Calculated properties

Si substituting for Co at the (112)[1-10] Σ3 symmetric tilt grain boundary in fluorite-type CoSi2, replacing Co at a distance of 2.0 Å from the grain-boundary plane, 1.04 nm² per antisite atom; r²SCAN (remark: not checked against measurements); solute binding energy relative to a substitutional site in bulk CoSi2, negative if bound 0.49 eV
substitution of Si by Cl at the coincidence interface formed by the Si-terminated (111) surface of CoSi2 and the (0001) surface of Ru, substituting on the most compressed Si site, one solute atom per 0.86 nm², matched at 7:13 surface cells, rotated by 5.2°, Ru strained by 2% and 2%; r²SCAN (remark: not checked against measurements; an idealized interface, with no sites tried inside the Ru); solute binding energy relative to a substitutional site in bulk CoSi2, negative if bound 0.20 eV
Al substituting for Co at the coincidence interface of Si-terminated CoSi2(111) with N-terminated WC-type TaN(0001), one solute atom per 0.86 nm², matched at 7:12 surface cells, rotated by 10.9°, TaN strained by -2.2% and -2.2%; r²SCAN (remark: not checked against measurements; an idealized interface, with no sites tried inside the TaN; a lower structure may exist; the clean interface may be only metastable); E_seg at the most stable segregation site, relative to a substitutional site in bulk CoSi2 (negative if bound) -2.28 eV
Ru substituting for Co at the coincidence interface of Si-terminated CoSi2(111) with β-Si3N4(0001), one solute atom per 0.49 nm², matched at 4:1 surface cells, rotated by 0°, Si3N4 strained by -1.2% and -1.2%; r²SCAN (remark: not checked against measurements; an idealized interface, with no sites tried inside the Si3N4); E_seg at the most stable segregation site, relative to a substitutional site in bulk CoSi2 (negative if bound) -1.11 eV